DFT results

When Cs2BaSn2S4 (C2/m) is calculated with HSE06 hybrid DFT, the minimum distance between any two atoms is 2.490 Å.

When monoclinic Hf2Co4Ga3 (C2/m) is calculated with DFT (PBEsol), the minimum distance between any two atoms is 2.392 Å.

We ran HSE06 hybrid DFT on monoclinic Bi2Ti2O7 (C2/m) and found that its minimum distance between any two atoms is 1.779 Å.

When monoclinic RbSbO2 (C2/c) is calculated with HSE06 hybrid DFT, the minimum distance between any two atoms is 1.961 Å.

We ran r2SCAN meta-GGA on monoclinic In3GaN2As2 (Cm) and found that its minimum distance between any two atoms is 1.988 Å.

When monoclinic InTaO3 (C2/m) is calculated with DFT (PBEsol), the minimum distance between any two atoms is 1.859 Å.

We ran HSE06 hybrid DFT on Cd5S2Se3 (C2) and found that its minimum distance between any two atoms is 2.553 Å.

We ran DFT (PBEsol) on monoclinic SrSnS2 (P21/m) and found that its minimum distance between any two atoms is 2.730 Å.

We ran r2SCAN meta-GGA on the (010) surface plane of orthorhombic Ni2CuAl4 (Amm2) (d_slab = 5.5 Å) and found that its minimum distance between any two atoms is 2.350 Å.

We ran HSE06 hybrid DFT on monoclinic ordered ZnSe0.5Te0.5 (Cm) and found that its minimum distance between any two atoms is 2.466 Å.

When Fe3Ni7 (C2/m) is calculated with r2SCAN meta-GGA, the minimum distance between any two atoms is 2.451 Å.

We ran HSE06 hybrid DFT on monoclinic Ba4Bi2S (C2/m) and found that its minimum distance between any two atoms is 3.194 Å.

When monoclinic LaIn3Bi2 (C2/c) is calculated with r2SCAN meta-GGA, the minimum distance between any two atoms is 3.130 Å.

We ran HSE06 hybrid DFT on monoclinic Ba2ThAg2Se5 (C2/m) and found that its minimum distance between any two atoms is 2.643 Å.

When monoclinic Sr2PdAg (P21/m) is calculated with r2SCAN meta-GGA, the minimum distance between any two atoms is 2.836 Å.

We ran r2SCAN meta-GGA on monoclinic NbWPd2Si2 (P21/m) and found that its minimum distance between any two atoms is 2.368 Å.

When NdY3S6 (P21/m) is calculated with DFT (PBEsol), the minimum distance between any two atoms is 2.638 Å.

When monoclinic CaMgAuIn (C2/m) is calculated with r2SCAN meta-GGA, the minimum distance between any two atoms is 2.717 Å.

When monoclinic ordered InP0.25As0.75 (Cm) is calculated with r2SCAN meta-GGA, the minimum distance between any two atoms is 2.564 Å.

When monoclinic Y2Rh2Zn (C2/c) is calculated with r2SCAN meta-GGA, the minimum distance between any two atoms is 2.562 Å.

When monoclinic Cs5F4Cl (C2/m) is calculated with HSE06 hybrid DFT, the minimum distance between any two atoms is 2.952 Å.

We ran r2SCAN meta-GGA on clinopyroxene CaFeGe2O6 and found that its minimum distance between any two atoms is 1.718 Å.

When monoclinic In3GaPAs3 (Cm) is calculated with HSE06 hybrid DFT, the minimum distance between any two atoms is 2.405 Å.

When monoclinic La4RuAu (C2/c) is calculated with r2SCAN meta-GGA, the minimum distance between any two atoms is 2.807 Å.

We ran r2SCAN meta-GGA on Ba2N2F (C2/c) and found that its minimum distance between any two atoms is 1.283 Å.

When monoclinic Y5HfN6 (C2/m) is calculated with r2SCAN meta-GGA, the minimum distance between any two atoms is 2.298 Å.

We ran HSE06 hybrid DFT on monoclinic Fr2Tl3I5 (C2/m) and found that its minimum distance between any two atoms is 3.438 Å.

When monoclinic Ba2BiSbO6 (C2/m) is calculated with HSE06 hybrid DFT, the minimum distance between any two atoms is 1.996 Å.

We ran HSE06 hybrid DFT on RbKSb2S4 (C2) and found that its minimum distance between any two atoms is 2.421 Å.

When monoclinic Cu2Ge3O8 (C2/m) is calculated with HSE06 hybrid DFT (remark: not the ground state), the minimum distance between any two atoms is 1.826 Å.

We ran r2SCAN meta-GGA on V6Mo2Mn (C2/m) and found that its minimum distance between any two atoms is 2.502 Å.

We ran DFT (PBEsol) on monoclinic La2Mn2CGe2 (C2/m) and found that its minimum distance between any two atoms is 1.804 Å.